compound  space group  functional  remark  ΔE (vs. Immm phase) [meV/atom]
Ti3Ru  Fm-3m, no. 225  DFT-HSE06  doubtful: it includes the strain energy of another functional's geometry  37.70
Cu3ZnAl2  Imma, no. 74  AM05  doubtful: it includes the strain energy of another functional's geometry  1.20
Ti3Mo  Cmcm  DFT-r2SCAN  -  34.11